DFT results

With r2SCAN+rVV10 with HSE06 band edges, we obtain for BeS(111)B on top of BAs(111)A, fit 2 (remark: not checked against measurements) a valence offset (film less substrate) of -2.97 eV and a conduction offset (film less substrate) of -0.65 eV.
With r2SCAN+rVV10 with HSE06 band edges, we obtain for TiPtGe(100) on top of RuAs₂(101) a valence offset (film less substrate) of -0.04 eV and a conduction offset (film less substrate) of 0.47 eV.
With r2SCAN+rVV10 with HSE06 band edges, we obtain for SrHfO₃(001) on top of MnF₂(100) a valence offset (film less substrate) of -0.99 eV and a conduction offset (film less substrate) of -0.06 eV.
With r2SCAN+rVV10 with HSE06 band edges, we obtain for NaCl(100) on top of Sr₃SiO(100) a valence offset (film less substrate) of -5.87 eV and a conduction offset (film less substrate) of 0.13 eV.
Calculations on AlAs(111)A on top of Bi₂Se₃(0001) with r2SCAN+rVV10 with HSE06 band edges yield a valence offset (film less substrate) of -0.73 eV.
Calculations on cubic GeTe(100) on top of SrCaGe(100) with r2SCAN+rVV10 with HSE06 band edges yield a valence offset (film less substrate) of 0.10 eV and a conduction offset (film less substrate) of -0.48 eV.
Calculations on I-42d AgGaSe2(110) on I-42d CdGeAs2(110), fit 3 with r2SCAN+rVV10 (remark: this method missed its lab check) yield a valence offset (film less substrate) of -0.52 eV and a conduction offset (film less substrate) of 0.18 eV.
Calculations on BaPdS₂(010) on top of SrNb₂O₆(101) with r2SCAN+rVV10 with HSE06 band edges yield a valence offset (film less substrate) of 3.03 eV and a conduction offset (film less substrate) of -0.28 eV.
Calculations on SrH₂(100) on top of triclinic HfZrO₄(001) [baddeleyite (001)] with r2SCAN+rVV10 with HSE06 band edges yield a valence offset (film less substrate) of 1.34 eV and a conduction offset (film less substrate) of 0.19 eV.
With r2SCAN+rVV10 with HSE06 band edges, we obtain for In₄Sn₃O₁₂(011̄) on top of ScN(100) a valence offset (film less substrate) of -2.75 eV and a conduction offset (film less substrate) of -0.89 eV.
Calculations on AgGaSe₂(103) on top of AgInS₂(103), fit 4 with HSE06 (remark: not checked against measurements) yield a valence offset (film less substrate) of 0.35 eV and a conduction offset (film less substrate) of 0.29 eV.
Calculations on Pnma PbCl2(001) on Pnma MoO3(100) with r2SCAN+rVV10 with HSE06 band edges yield a valence offset (film less substrate) of 2.22 eV.
Calculations on P-3m1 ZrS2(0001) on P42/mnm GeO2(110) with r2SCAN+rVV10 with HSE06 band edges yield a valence offset (film less substrate) of 2.45 eV and a conduction offset (film less substrate) of 0.37 eV.
With r2SCAN+rVV10 with HSE06 band edges, we obtain for hexagonal CdS(101̄0) on top of monoclinic HfO₂(111̄) a valence offset (film less substrate) of 1.89 eV and a conduction offset (film less substrate) of -1.59 eV.
With r2SCAN+rVV10 with HSE06 band edges, we obtain for InAs(110) on top of AlF₃(112̄0) a valence offset (film less substrate) of 6.96 eV and a conduction offset (film less substrate) of -3.50 eV.
With r2SCAN+rVV10 with HSE06 band edges, we obtain for Ba₅Ta₄O₁₅(0001) on top of BaMg₂Bi₂(0001) a valence offset (film less substrate) of -4.20 eV and a conduction offset (film less substrate) of -0.42 eV.
With r2SCAN+rVV10 with HSE06 band edges, we obtain for tetragonal ZrO₂(100) on top of ScAl₃N₄(010) [wurtzite (11-20)] a valence offset (film less substrate) of -1.63 eV and a conduction offset (film less substrate) of -0.98 eV.
Calculations on R-3c Al2O3(01-12) on P63/mmc BaNiO3(11-20) with r2SCAN+rVV10 with HSE06 band edges yield a valence offset (film less substrate) of 0.06 eV and a conduction offset (film less substrate) of 5.06 eV.
With r2SCAN+rVV10, we obtain for CdSiAs₂(110) on top of ZnGeAs₂(110) (remark: not checked against measurements) a valence offset (film less substrate) of -0.30 eV and a conduction offset (film less substrate) of 0.22 eV.
Calculations on Fm-3m Rb2PbCl6(111) on Fm-3m Mg2Si(111) with r2SCAN+rVV10 with HSE06 band edges yield a valence offset (film less substrate) of -2.19 eV and a conduction offset (film less substrate) of -0.45 eV.
Calculations on Ge₂ON₂(010) on top of TeO₃(101̄1) with r2SCAN+rVV10 with HSE06 band edges yield a valence offset (film less substrate) of 0.70 eV and a conduction offset (film less substrate) of 2.01 eV.
Calculations on SiGe(110) on top of InGaP₂(100) [zincblende (110)] with HSE06 (remark: not checked against measurements) yield a valence offset (film less substrate) of 0.59 eV and a conduction offset (film less substrate) of -0.18 eV.
Calculations on P-4m2 InGaP2(100) [zincblende (110)] on Fd-3m ZnAl2S4(110) with r2SCAN+rVV10 with HSE06 band edges yield a valence offset (film less substrate) of 1.48 eV and a conduction offset (film less substrate) of -0.15 eV.
With r2SCAN+rVV10 with HSE06 band edges, we obtain for Cu₂MgSiSe₄(110) on top of BaHI(001) a valence offset (film less substrate) of 0.79 eV and a conduction offset (film less substrate) of -0.58 eV.